Simulation summary

Co2Si2Sn in P-3m1, trigonal (on the lattice of Co2AlSi2) was studied in LDA, where its calculated band gap equals 0.00 eV.

CuPd in C2/m, monoclinic (on the lattice of PdAu) was studied in r2SCAN+D3(BJ), where its density of states within about 0.2 eV of the Fermi level equals 0.564 states/eV per atom and its mean Fermi velocity equals 4.293 10⁵ m/s.

NaBeAs in P-6m2 was studied in PET-OMAD-S (machine-learned potential), where its elastic constant C44 equals 11.84 GPa and its Poisson's ratio (Hill average) equals 0.212.

Zr2WS2Se4 in P3m1 was studied in LDA, where its volume equals 21.1 Å³/atom.

Within r2SCAN50+SOC, Cd2PbSeSnTe3 in Pm, monoclinic is found to have a volume of 33.8 Å³/atom.

Within PBEsol, Al4PdY2Zn in Amm2, orthorhombic is found to have an elastic Debye temperature of 420.6 K.

Within r2SCAN, Br3HgLi in C2/m, monoclinic (remark: doubtful: it includes the strain energy of another functional's geometry) is found to have an energy of formation of -1.12 eV/atom.

CNS2Y4 in P2/m, monoclinic was studied in PBEsol, where its lowest optical phonon at the zone centre (negative if imaginary) equals 134.3 cm⁻¹, its electron-phonon coupling constant λ equals 0.265 and its electrons' mean free path at 300 K equals 11.47 nm.